* Cd3HgS4 (P3m1, No. 156), -1% uniaxial strain along [11-20]: PBE0@PBE calculated VBM–CBM gap 2.15 eV
* Sn2Ge2SSeTe2 (Pm): PBEsol0 calculated VBM–CBM gap 1.06 eV